Computed values

We ran HSE on a neutral Si-on-Ni antisite in Hf4NiSi (P4/mcc) (24-atom cell, from the pure elements) (remark: doubtful: it includes the strain energy of another functional's geometry) and found that its ΔEf is -1.5 eV. We ran BEEF-vdW on a neutral In vacancy (site 4 of 4) in CaCu4In8 (C2/m) (26-atom cell, from the pure elements) (remark: doubtful: it includes the strain energy of another functional's geometry) and found that its ΔEf is -0.7 eV. We ran r²SCAN on a neutral O vacancy (site 1 of 4) in MgZn3Si2O8 (C2) (28-atom cell, from the pure elements) and found that its ΔEf is 5.8 eV. When neutral boron in an interstitial position in BaGe6 (P21/m) (28-atom supercell, Ba-rich conditions) is calculated with r²SCAN, the ΔEf is 2.2 eV. We ran GGA-PBEsol on neutral interstitial aluminum in MnAl5 (P21/m) (36-atom supercell, Al-rich conditions) (remark: doubtful: the cells may be in different spin or electronic states, so their differences needn't come from the stated change) and found that its ΔEf is 1.3 eV. When a neutral vacancy on the oxygen sublattice (site 2 of 3) in Ta2O5 (Cmmm) (28-atom supercell, Ta-rich conditions) is calculated with r²SCAN, the ΔEf is 1.9 eV. When a neutral palladium-on-indium antisite defect (next to 6 In, 4 Ir and 4 Pd) in IrPd3In4 (P4/mmm) (32-atom cell, μi = μi(pure element)) is calculated with r²SCAN, the ΔEf is 0.6 eV. We ran GGA-PBEsol on a neutral ruthenium-on-aluminum antisite defect in TiNb2Ru4Al (R-3m) (32-atom cell, μi = μi(pure element)) and found that its ΔEf is 2.6 eV. When a neutral vacancy on the cobalt sublattice in HfCoIn5 (P4/mmm) (28-atom cell, μi = μi(pure element)) is calculated with r²SCAN, the ΔEf is 0.0 eV. We ran PET-OMAD-S (machine-learned potential) on a neutral vacancy on the carbon sublattice in Nb4ZnSnC2 (P-6m2) (32-atom cell, μi = μi(pure element)) and found that its ΔEf is 2.6 eV. When a neutral tungsten-on-vanadium antisite defect (site 2 of 3) in V5W11 (P4/mmm) (32-atom supercell, W-rich conditions) is calculated with r²SCAN, the ΔEf is -0.2 eV. When neutral nitrogen in an interstitial position in TaNb6MoC4 (P3m1) (48-atom cell, μi = μi(pure element)) is calculated with HSE (remark: doubtful: it includes the strain energy of another functional's geometry), the ΔEf is -2.1 eV. We ran r²SCAN on a neutral aluminum-on-cadmium antisite defect in Cd4Al6O12S (I-43m) (46-atom cell, μi = μi(pure element)) and found that its ΔEf is -1.4 eV. When a neutral Ag vacancy in Ag2PO4 (I4/mmm) (28-atom cell, from the pure elements) is calculated with r²SCAN, the ΔEf is 1.1 eV. We ran PET-OMat-S (machine-learned potential) on a neutral vacancy on the tellurium sublattice (site 3 of 6) in TiMo3Se2Te6 (P3m1) (36-atom cell, μi = μi(pure element)) (remark: doubtful: it includes the strain energy of another functional's geometry) and found that its ΔEf is 2.7 eV. When a neutral tantalum-on-indium antisite defect in Ta3In (Pm-3n) (32-atom supercell, Ta-rich conditions) is calculated with PET-MAD-S 1.6 (machine-learned potential), the ΔEf is -0.3 eV.